Sc$_3$InGaN$_5$ (Cm)
functional: DFT (PBE)
orientationally averaged effective hole mass (harmonic average): 0.482 m0
mixing energy relative to Sc$_3$In$_2$N$_5$ and Sc$_3$Ga$_2$N$_5$ in the C2/m structure: 8.942 meV/atom

MnP-type platinum monosilicide(100) surface, 11.1 Å film
functional: DFT (PBEsol)
average DOS within approximately ±0.2 eV of the Fermi level: 0.277 states/eV per atom

WRuO$_4$(100) surface (Cmmm), 10.2 Å film
functional: DFT (PBE)
electron work function: 5.60 eV

NaLiTa2O6 (R3)
functional: SevenNet-l3i5 (machine-learned potential)
volume per atom: 11.7 Å³ per atom